Q: What does DFT-r2SCAN give for a neutral Sn-on-Ge antisite (site 3 of 5) in Sn4Ge5Si5 [P1] (28-atom cell)?
A: The density of states within about 0.4 eV of the Fermi energy is 0.024 states/eV per atom.

Q: What does MS2 give for the orthorhombic B2Os(100) surface [#59] (film thickness 7.2 Å)?
A: The electron work function is 5.12 eV.

Task: estimate the AM05 result for the rock-salt BaO(110) surface (film thickness 5.9 Å).
Answer: CBM depth below vacuum 0.72 eV
In the lab, BaO (Fm-3m) shows an electron affinity of 1 eV.

Q: What does DFT-r2SCAN give for the Ge5Si(010) surface [#44] (H-terminated 12.1 Å slab)?
A: The surface energy referenced to the bulk and molecular H2 is 0.344 J m⁻².

Q: What does DFT (LDA) give for the Cd2ClP(11-20) surface [#156] (film thickness 8.6 Å)?
A: The CBM depth below vacuum is 4.80 eV.

Task: estimate the DFT-PBEsol result for S incorporated on the As sublattice (site 4 of 5) in Al2As5B3 [#8] (1 in every 15 substituted).
Answer: substitutional energy 0.92 eV

Task: estimate the DFT-PBEsol result for the Li3PS4(100) surface [#121] (film thickness 13.9 Å).
Answer: computed electronic band gap 2.09 eV

Q: What does DFT-r2SCAN give for the CHf2O(10-10) surface [#166] (film thickness 5.6 Å)?
A: The electron work function is 4.02 eV.

Q: What does DFT-PBE give for the fcc Pt(001) surface (film thickness 9.8 Å) (remark: doubtful: it includes the strain energy of another functional's geometry)?
A: The surface energy σ is 1.81 J m⁻².
Experiment gives Pt (Fm-3m) a mean surface energy of 2.28 J/m² (solid at melting point).

Task: estimate the DFT-PBE result for the Ge5S2Te3(010) surface [#8] (film thickness 6.0 Å).
Answer: ionization energy 4.66 eV

Task: estimate the DFT (LDA) result for Ni2PdPtSi2 [#156].
Answer: bulk modulus B0 173 GPa

Q: What does PBE+D2 give for a sheet of CdI2-type MgBr2 [P-3m1] (2 layers)?
A: The ionization energy is 7.32 eV.

Task: estimate the DFT-PBE result for Ag incorporated on the Ti sublattice (site 2 of 3) in Si4Ti3Zr [#6] (1 in every 12 substituted).
Answer: density of states within about 0.4 eV of the Fermi energy 0.467 states/eV per atom

Task: estimate the r²SCAN+rVV10 result for a two-dimensional crystal of MoSTe3W [#8] (layer count 2) (remark: doubtful).
Answer: ionization energy 5.28 eV

Task: estimate the DFT (LDA) result for Sr2Cu6P5 [I4/mmm].
Answer: density of states within about 0.4 eV of the Fermi energy 0.219 states/eV per atom

Task: estimate the DFT-PBEsol result for a neutral N vacancy (site 3 of 4) in C2N4Nb3Ta3 [#8] (36-atom simulation cell).
Answer: average outward breathing displacement of the defect's nearest neighbours 0.004 Å and largest displacement of a host atom 0.048 Å